DFT results

Task: estimate the r2SCAN result for IrNa₂Cs₂O₄ (C2/m, no. 12).
Answer: TD-DFT optical penetration depth δp at λ = 30.4 nm 25.6 nm, TD-DFT optical penetration depth δp at λ = 58.4 nm 8.8 nm, TDDFT reflectance at 30.4 nm 0.52 % and TDDFT reflectance at 58.4 nm 8.7 %

Q: What does r2SCAN give for Zr₄CN₃ (R3̄m, no. 166)?
A: The TD-DFT optical penetration depth δp at λ = 30.4 nm is 6.8 nm, the TD-DFT optical penetration depth δp at λ = 58.4 nm is 8.2 nm, the TDDFT reflectance at 30.4 nm is 8.58 % and the TDDFT reflectance at 58.4 nm is 21.5 %.

Task: estimate the r2SCAN result for IrRhCa₂O₆ (C2/m, no. 12).
Answer: TD-DFT optical penetration depth δp at λ = 30.4 nm 10.9 nm, TD-DFT optical penetration depth δp at λ = 58.4 nm 7.6 nm, TDDFT reflectance at 30.4 nm 4.12 % and TDDFT reflectance at 58.4 nm 8.4 %

Q: What does r2SCAN give for GdRuPO (P4/nmm)?
A: The TD-DFT optical penetration depth δp at λ = 30.4 nm is 15.8 nm, the TD-DFT optical penetration depth δp at λ = 58.4 nm is 11.4 nm, the TDDFT reflectance at 30.4 nm is 1.62 % and the TDDFT reflectance at 58.4 nm is 6.41 %.

Task: estimate the r2SCAN result for Ir₉Tm₂B₆ (P6/mmm, no. 191).
Answer: TD-DFT optical penetration depth δp at λ = 30.4 nm 12.1 nm, TD-DFT optical penetration depth δp at λ = 58.4 nm 5.9 nm, TDDFT reflectance at 30.4 nm 2.58 % and TDDFT reflectance at 58.4 nm 20.2 %

Task: estimate the r2SCAN result for orthorhombic perovskite VCaO₃.
Answer: TD-DFT optical penetration depth δp at λ = 30.4 nm 13.1 nm, TD-DFT optical penetration depth δp at λ = 58.4 nm 6.8 nm, TDDFT reflectance at 30.4 nm 1.86 % and TDDFT reflectance at 58.4 nm 9.6 %

Task: estimate the r2SCAN result for MoGdO₅ (P2₁/c, no. 14).
Answer: TD-DFT optical penetration depth δp at λ = 30.4 nm 16.3 nm, TD-DFT optical penetration depth δp at λ = 58.4 nm 11.9 nm, TDDFT reflectance at 30.4 nm 0.96 % and TDDFT reflectance at 58.4 nm 3.76 %

Task: estimate the r2SCAN result for BaNa₂Si₂O₆ (P2₁, no. 4).
Answer: TD-DFT optical penetration depth δp at λ = 30.4 nm 27.2 nm, TD-DFT optical penetration depth δp at λ = 58.4 nm 7.6 nm, TDDFT reflectance at 30.4 nm 0.50 %, TDDFT reflectance at 58.4 nm 8.9 % and α⁻¹(30.4 nm)/α⁻¹(58.4 nm) 3.6

Q: What does r2SCAN give for hexagonal GaPtMn?
A: The TD-DFT optical penetration depth δp at λ = 30.4 nm is 15.4 nm, the TD-DFT optical penetration depth δp at λ = 58.4 nm is 9.2 nm, the TDDFT reflectance at 30.4 nm is 0.81 % and the TDDFT reflectance at 58.4 nm is 11.6 %.

Task: estimate the r2SCAN result for MnBaS₂ (Pnma, no. 62).
Answer: TD-DFT optical penetration depth δp at λ = 30.4 nm 69.8 nm, TD-DFT optical penetration depth δp at λ = 58.4 nm 8.7 nm, TDDFT reflectance at 30.4 nm 0.38 % and TDDFT reflectance at 58.4 nm 12.2 %

Task: estimate the r2SCAN result for Zn₃SeS₂ (Cc, no. 9).
Answer: TD-DFT optical penetration depth δp at λ = 30.4 nm 43.8 nm, TD-DFT optical penetration depth δp at λ = 58.4 nm 15.8 nm, TDDFT reflectance at 30.4 nm 0.28 % and TDDFT reflectance at 58.4 nm 6.6 %